DFT results

Within HSE06@PBE, RbGaO2 (Fd-3m) (+2% biaxial strain in the (001) plane, other dimensions held) is found to have a theoretical band-gap energy of 4.01 eV.
Within PET-MAD-S 1.6 (machine-learned potential), SnMoSe2S2 (P-6m2) (remark: doubtful: it includes the strain energy of another functional's geometry) is found to have an enthalpy of formation of -0.33 eV per atom.
CaTl2Si2 (P4mm) (+1% biaxial strain in the (110) plane) was studied in revPBE+D3(BJ) (remark: doubtful), where its mean density of states in a window of roughly ±0.2 eV centred on E_F equals 0.252 states/eV per atom.
HfSnS2Se2 (P3m1) (-0.75% axial strain in the [11-20] direction) was studied in r2SCAN+D3(BJ), where its ⟨ε_⊥⟩ equals 0.180 %.